[TASK] defect complex of an oxygen vacancy and an added fluorine atom near the a-Hf0.5Zr0.5O2/a-SiO2 heterointerface, 0.3 Å into the amorphous Hf0.5Zr0.5O2 from interface 1 (remark: one site in one model; a metastable level in HSE06; the same calculation in HSE06 missed its lab check): transition level above valence band of amorphous Hf0.5Zr0.5O2 (+1/0) = 4.47 eV